Formula  Symmetry  System  Theory  Remark  Result  measured
Zr2Al2O7 glass  -  reaction Zr-O + H2O → Zr-OH + H-O of one molecule with one Zr-O bond, for one 2.18 Å Zr–O bond chosen for its low-energy transition state, attacked Zr coordinated by 6 O, leaving O by 3 Zr, Zr–O–Zr angles 104° and 133° to that bond  r²SCAN+rVV10  a learned potential made the glass; other bonds change too  zero-point correction to the energy of the molecule beside the bond before it reacts (relative to the free gas and the empty glass) 0.10 eV  -
clean NiSi(010) surface (indexed in Pnma with b as the shortest axis)  -  C atom (in C2H5Zn; bonded to 3 H and C) of reacted ZnEt2 (split into C2H5Zn (on Ni and Si) and C2H5 (on Si)), areal coverage of 0.44 per square nanometer  RPBE ΔSCF on r²SCAN+rVV10 geometries  not checked against measurements; the thin slab distorts; the surface is metastable, as it has a lower form; other products may be lower  core-level C 1s binding-energy shift (relative to C bonded to 3 H and C in gaseous ZnEt2, after adding the adsorbate-free surface's work function) -1.52 eV  -
the gas-phase dissociative ionization e⁻ + VO2F → VO2⁺ + F + 2 e⁻  -  -  CCSD(T)//ωB97X-D3(BJ)  not checked against measurements; some of this molecule's thresholds have a large triples correction  thermochemical threshold energy at 0 K 14.22 eV  -
interstitial F at the coincidence interface of B20 CoSi(001) with Ti-terminated TiN(111)  -  Γ = 1/1.15 atoms/nm², 6:15 interface supercell, twisted by 0°, TiN lattice strained 1.5% and -2.4%  RPBE  the same calculation in r2SCAN missed its lab check; an idealized interface, with no sites tried inside the TiN; the interface was relaxed in a higher electronic state; the conductor would break within itself first  Rice-Wang change in the work of separation per solute atom (negative if embrittling) (solute on the TiN fracture surface) -3.22 eV  -
[RuF(H2O)5]2+ (solvent: water)  -  octahedral, S = 1/2  ωB97M-V/SMD//B3LYP-D4 with no outer waters  -  Wiberg bond order from Ru to F 0.55; lowest Wiberg bond order from Ru to water 0.33; highest Wiberg bond order from Ru to water 0.39  -
low-density amorphous structure of InGaZnO4 at 5.53 grams per cubic centimetre  -  O atom (neighbours Ga at 1.80 Å (which has 3 O), Zn at 2.20 Å (5 O), In at 2.22 Å (5 O), In at 2.40 Å (6 O); 2.51 Å from the defect) at an O vacancy (charge +2; the missing O was bonded to 2 In, 1 Ga and 1 Zn; nearest metals Ga at 2.2 Å, In at 2.3 Å, In at 2.6 Å, Zn at 3.7 Å and Zn at 3.7 Å), 1 eV line broadening, absolute energy scale set by the measured peak of ZnO  r²SCAN with half a core hole  not checked against measurements; a learned potential made the glass; includes a lasting rearrangement of the glass  peak cross-section of the O K-edge absorption (1st of 3 peaks) 1.24 Mb; peak cross-section of the O K-edge absorption (2nd of 3 peaks) 0.67 Mb; peak cross-section of the O K-edge absorption (3rd of 3 peaks) 1.10 Mb  -
amorphous MgSiO3  -  reaction Si-O + NH3 → Si-NH2 + H-O of one molecule with one Si-O bond, at one 1.65 Å bond picked for a low transition state, with the attacked Si bonded to 4 O, and the leaving O to 1 Si and 2 Mg at angles of 93° and 113° to the bond  r²SCAN+rVV10  not checked against measurements; a learned potential made the glass; other bonds change too; the search is unsure in glasses with a metal  energy of the molecule beside the bond before it reacts (relative to the free gas and the empty glass) -0.98 eV  -
the aqueous equilibrium [AsO(OH)3] ⇌ [AsO2(OH)2]⁻ + H⁺  -  -  ωB97M-V/C-PCM//B3LYP-D4 with no outer waters and a literature proton hydration energy  the same calculation in ωB97M-V/SMD missed its lab check  pKa at 25 °C 2.7  -
the gas-phase reaction [NiCl2]2 → 2 NiCl2  -  -  r²SCAN-D4//PBE0-D3(BJ)  not checked against measurements; a ground state's spin is unsure  dissociation enthalpy at 298 K 127.7 kJ/mol  -
H-terminated Si(100)-(2×1), one H per surface dimer atom  -  reaction Ru(dmbd)(CO)3 → Ru(dmbd)(CO)2* + CO (Ru(dmbd)(CO)3 = tricarbonyl(2,3-dimethylbutadiene)ruthenium), 1.18 nm² slab cell, gas phase at 10 Pa  transition-state theory on ωB97M-V//r²SCAN+rVV10  not checked against measurements; with estimated vibrations  Arrhenius activation energy of desorption of the gaseous product (250 °C) 0.17 eV; log10 of the rate constant of desorption of the gaseous product in s⁻¹ (250 °C) 10.7  -
Cl substituting for Si at the Σ9 (221)[1-10] symmetric tilt grain boundary in fluorite CoSi2  -  segregation site: most open Si, boundary area per solute atom = 1.27 nm²  DFT (r2SCAN)  not checked against measurements  segregation energy from a substitutional site in bulk CoSi2 (negative if bound) -0.58 eV  -
tetragonal CaCu2Si2  I4/mmm  orientation-averaged, single crystal, diffuse surface scattering (p = 0)  RPBE + a Boltzmann size-effect model  not checked against measurements; its bulk resistivity comes from a calculation that missed its lab check  thin-film resistivity at 295 K (5 nm thick) 21.3 μΩ cm; thin-film resistivity at 295 K (10 nm thick) 15.5 μΩ cm; thin-film resistivity at 295 K (20 nm thick) 12.4 μΩ cm; thin-film resistivity at 295 K (50 nm thick) 10.5 μΩ cm  -
gas-phase reaction Cu(iPr-fmd) → Cu + iPr-fmd  -  iPr-fmd: N,N'-diisopropylformamidinato  a collision-limit estimate on r²SCAN-D4//PBE0-D3(BJ)  not checked against measurements  log10 of an upper bound on the high-pressure rate constant in s⁻¹ (200 °C) -11.2; log10 of an upper bound on the high-pressure rate constant in s⁻¹ (300 °C) -6.2; log10 of an upper bound on the high-pressure rate constant in s⁻¹ (400 °C) -2.7  -
OH-terminated amorphous Al2O3 (7.2 OH nm⁻²)  -  reaction O-H* + TiCl4 → O-TiCl3* + HCl, 1.11 nm² slab cell, gas phase at 10 Pa  transition-state theory on optB88-vdW//r²SCAN+rVV10  r2SCAN+rVV10 missed its lab check on sticking probabilities; one patch of a glass that a learned potential made; other bonds change too; the slab has a lower form; with estimated vibrations  Arrhenius activation energy of the reaction from the adsorbed state (250 °C) 0.57 eV; log10 of the rate constant of the reaction from the adsorbed state in s⁻¹ (250 °C) 6.6; log10 of the reverse rate constant in s⁻¹ (250 °C) 8.3; log10 of the reaction probability per collision (250 °C) 0.0  -
Cu3Au-type HfRh3  -  -  RPBE  -  lattice constant a 3.9724 Å  a = 3.916 Å (Cu3Au type)
β-Si3N4  -  yttrium atom occupying a silicon lattice site, charge 0, spin 1/2, about Cs symmetry, nucleus: Si with 4 N at 1.73 to 1.75 Å, 3.32 Å from the atom with the most spin, mean of 4 alike  DD-PBE0 on HSE06 geometries  -  net spin on the atom (in its Voronoi cell) 0.000 electrons  -
pristine W(110)  -  ordered monolayer of the phosphonic acid C4H11O3P (R-PO(OH)2 → RPO3H* + ½ H2, R = butyl)  BEEF-vdW on rev-vdW-DF2 geometries  not checked against measurements; a small difference, which magnifies errors  reaction energy per added molecule (on going from 3.54 to 4.04 per nm², negative if favourable) -2.2 eV; reaction energy per added molecule (on going from 4.04 to 4.72 per nm², negative if favourable) -3.0 eV  -
OH-terminated amorphous HfO2 (6.7 OH nm⁻²)  -  reaction benzotriazole → C6H4N3* + H* (by N-H scission), lateral cell area: 1.19 nm²  r²SCAN+rVV10  one patch of a glass that a learned potential made  H-O distance at the transition state (a bond that the reaction forms) 1.20 Å; N-Hf distance at the transition state (a bond that the reaction forms) 2.54 Å; N-H distance at the transition state (a bond that the reaction breaks) 1.28 Å; lower bound on the transition state's imaginary frequency 416 cm-1; zero-point correction to the transition-state energy (relative to the separated reactants) -0.05 eV  -
amorphous In-Zn-O with In:Zn = 1:3  -  O atom (neighbours Zn at 1.90 Å (which has 4 O), Zn at 1.95 Å (4 O), Zn at 2.13 Å (4 O), In at 2.15 Å (6 O); 2.44 Å from the defect) at interstitial H (charge -1; as H on metal; nearest metals Zn at 1.7 Å, Zn at 1.7 Å, Zn at 2.6 Å, Zn at 2.6 Å and Zn at 2.7 Å)  r²SCAN ΔSCF  not checked against measurements; a learned potential made the glass; usually not the lowest form at this charge; without the cell's charged background, about 0.2 eV higher per unit of positive charge  core-level O 1s binding-energy shift (relative to its element's mean in the defect-free film) -0.46 eV  -
HfN(100) slab, Hf/N-terminated, with adsorbed atomic I  -  -  optB88-vdW//rev-vdW-DF2  the same calculation in rev-vdW-DF2 missed its lab check; the program warned about an electronic state  adsorption energy (negative if bound) -3.81 eV; formation energy (against HI(g) and H2(g)) -2.73 eV  -
Si(001)-2x1:Cl  -  reaction P(SiH3)3(g) + Cl* → P(SiH3)2* + SiH3Cl(g) (exchange with a surface group; the two bonds swap partners) at a surface Ge atom next to Si, 2.36 nm² slab cell  RPBE//r²SCAN+rVV10  not checked against measurements  adsorption energy before reaction (negative if bound) 0.22 eV; reaction energy (from the separated reactants to the separated products) 0.43 eV; reaction energy (from the separated reactants to the adsorbed products, before desorption) 1.96 eV  -
Cl⁻ production by DEA to gas-phase PdCl2 with PdCl as the neutral fragment  -  -  PBE0-D3(BJ)//ωB97X-D3(BJ)  not checked against measurements  thermochemical threshold energy at 0 K -1.15 eV  -
bcc Mo Σ17 (1 -5 5)/(-7 -1 1) asymmetric grain boundary (61.9°) with interstitial C  -  site no. 41 of 64 in order of increasing energy from a machine-learning potential, 0.71 solutes per nm²  r²SCAN + Landauer transport  this method missed its lab check on pure metals' clean boundaries; may depend on the cell's size  specific resistance added to the clean boundary's 0.044 fΩ m²; specific resistance 0.996 fΩ m²; mean electron reflection probability (incident from the (1 -5 5) grain) 53.2 %; mean electron reflection probability (incident from the (-7 -1 1) grain) 55.8 %; Landauer conductance per area 0.5473 ×10¹⁵ S/m²  -
low quartz (SiO2)  -  native oxygen interstitial, N↑ − N↓ equivalent to 0 μB at q = 0 and 1 μB at q = -1  DD-r²SCAN  a lower electronic state was found; one vibration describes it poorly; such barriers missed their lab check, and real ones can be far lower  classical capture barrier from the configuration-coordinate curves (electron capture at charge 0) 0.13 eV; classical capture barrier from the configuration-coordinate curves (hole capture at charge -1) 0.50 eV  -